Calculated properties

Crystal & Symmetry & System & Theory & Remark & Result \\
\hline
AgCoS2 (10-14) & R-3m, no. 166 & outermost layer S, subsurface AgCo & r2SCAN & - & filled surface states above valence top 0.53 eV; tensile surface stress averaged over directions 0.2 N/m \\
chalcopyrite copper aluminum diselenide & I-42d, no. 122 & antisite Se on the Al sublattice & r²SCAN with HSE06 band edges & - & unpaired electrons (charge +1) 0.00; unpaired electrons (charge 0) 1; unpaired electrons (charge -1) 0.00; unpaired electrons (charge -2) 1; unpaired electrons (charge -3) 0.00 \\
ditantalum silicide (100) & Pnma, no. 62 & outermost layer a half-occupied layer of Si, subsurface Ta & r2SCAN & - & tensile surface stress averaged over directions 4.7 N/m \\
PbUO4 & Pbcm & F on O's site, site 8e at 0.3 0.09 0.58 & r²SCAN with HSE06 band edges & - & emission width at 300 K (hole capture at charge 0) 0.62 eV \\
strontium hexafluorozirconate & Cmme, no. 67 & La replacing Sr, in the growth environment that most promotes this defect & r²SCAN with HSE06 band edges & further charges may be stable & formation energy with Fermi level in mid gap -2.17 eV \\
MnSc2Se4 & Fd-3m, no. 227 & neutral Sc vacancy defect, Sc-rich & r2SCAN & - & unrelaxed formation energy 8.03 eV \\
Ag2SnTe2Se (110) & Cmc2_1, no. 36 & outermost layer SnTeSe, subsurface Ag & r²SCAN+rVV10 & - & tensile surface stress averaged over directions 0.3 N/m \\
Ba3SrTi4O12 & I4mm, no. 107 & Ba vacancy hopping, ion charge: 2, path: the easiest & HSE06 on a learned potential's paths & - & migration barrier 4.18 eV \\
SrGd1.25Y0.75O4 & Pnma, no. 62 & disordered solid solution & r2SCAN & - & mean sizes of spin moments in atomic spheres (Gd) 6.84 μB \\
Ba6BiSe4 (100) & Cmcm, no. 63 & outermost layer Ba6BiSe4, subsurface Ba6BiSe4 & r²SCAN+rVV10 & - & outer atoms move out from slab middle (Bi) -0.01 Å; outer atoms move out from slab middle (Se) -0.15 Å \\
La3NiWO6S3 (11-20) & P6_3/m, no. 176 & outermost layer a half-occupied layer of La, subsurface S & r2SCAN & - & tensile surface stress averaged over directions 0.5 N/m \\
L12 Pt3Zn & Pm-3m, no. 221 & neutral Pt vacancy defect, Pt-rich & r2SCAN & - & defect formation energy 1.4 eV \\
La6CrGe2S14 & P1 & (001) surface, ending in S over S and La, from the bulk band edges & r2SCAN & - & electron affinity 3.9 eV \\
HfTiN (010) & Cmmm, no. 65 & outermost layer Hf, subsurface Ti2N2 & r2SCAN & - & surface energy 2.8 J/m2 \\
monoclinic hafnium oxide & P2_1/c, no. 14 & interstitial F atom & HSE06 & F_i(+1) can rearrange into a lower defect; F_i can rearrange into a lower defect; shallow levels aren't counted & highest stable charge 1 e \\
B2 ZrPd (111) & - & outermost layer a half-occupied layer of Zr, subsurface Pd & r2SCAN & - & surface energy 1.7 J/m2 \\